Simulation summary

LDA predicts that Li4CaN2 (lithium calcium nitride) (R-3m, no. 166) has a volume of 12 Å³/atom.

r2SCAN gives MgPb2SnTe2S2 (P2/m, no. 10) a formation energy of -0.6 eV/atom.